DFT results

ordered Si₀.₅Ge₀.₂₅Sn₀.₂₅ (space group P3m1) was studied in r2SCAN meta-GGA, where its a-axis lattice constant equals 4.030 Å, its c lattice constant equals 13.60 Å, its calculated density equals 4.296 g cm⁻³, its mean nearest-neighbour distance equals 2.461 Å, its shortest Sn–neighbor distance in the first coordination shell equals 2.583 Å and its longest Sn–neighbour distance in the first coordination sphere equals 2.710 Å.
cubic cesium cadmium bromide was studied in r2SCAN meta-GGA, where its average electron effective mass equals 0.19 mₑ.
Within DFT (PBEsol), ordered In₀.₅Al₀.₅O (space group R-3m) is found to have a mean atomic volume of 11.6 Å³ per atom.
NbF₅ (niobium pentafluoride) (space group I4/m) was studied in PBE+rVV10L (remark: doubtful), where its average electron effective mass equals 2.82 mₑ.
Within PET-OMat-S (machine-learned potential), ordered Sn₀.₂Si₀.₈C (space group R3m) is found to have a softest optical mode frequency at q = 0 (negative if unstable) of 104.1 cm⁻¹.
Within DFT (PBEsol), NbMoN2 (space group P-6m2) is found to have a mean atomic volume of 10.2 Å³ per atom.
Within DFT (PBE), H₄NF (space group P6₃mc) (+6.75% shear strain between [1-100] and [0001]) is found to have a softest optical mode frequency at q = 0 (negative if unstable) of 59.86 cm⁻¹, a mean clamped-ion dielectric constant of 1.781 and a long-wavelength refractive index n∞ averaged over polarisation directions of 1.334. In experiments on unstrained H4NF (solid, P63mc), the refractive index is 1.315 (at 589 nm, hexagonal).
ordered Ge₀.₇₅Si₀.₂₅O₂ (space group P2/m) (+2% biaxial strain in the (100) plane) was studied in PW91, where its average electron effective mass equals 0.24 mₑ.
Within DFT-LDA, intermetallic Ni₂CuIn (space group F-43m) is found to have a density of states N(E) averaged over approximately EF ± 0.2 eV of 0.558 states/eV per atom and a mean magnitude of the group velocity on the Fermi surface of 5.917 10⁵ m/s.
the thorium cerium oxide Th₂CeO₆ (space group Immm) (+1.6% uniaxial strain along [001]) was studied in r²SCAN+D4 (remark: doubtful), where its average electron effective mass equals 5.79 mₑ.
Within DFT (PBE), L11 NiCu (space group R-3m) is found to have an E_form of 0.01 eV atom⁻¹.
zeta′-Au₅Sn (+2% uniaxial strain along [11-20], other dimensions held) was studied in RPBE, where its density of states N(E) averaged over approximately EF ± 0.2 eV equals 0.289 states/eV per atom.